{"compound": "Ba1 F6 Mg2 (101) surface", "space_group": "P4/mmm", "system": "top layer a half-occupied layer of F, then F and MgF, from the bulk band edges", "method": "HSE06", "ionization potential [eV]": 9.69}
{"compound": "Bi1 Mg1 O5 V1 (010) surface", "space_group": "P21/c", "system": "top layer O, then O, from the bulk band edges", "method": "HSE06", "ionization potential [eV]": 8.68}
{"compound": "Ba4 In2 S5 Te2 (100) surface", "space_group": "P4/mbm", "system": "top layer Te, then BaS2, from the bulk band edges", "method": "HSE06", "ionization potential [eV]": 5.35}
{"compound": "ZnO2", "space_group": "Pa-3", "system": "(110) surface, ending in O over Zn2O2, from the bulk band edges", "method": "HSE06", "ionization potential [eV]": 6.78}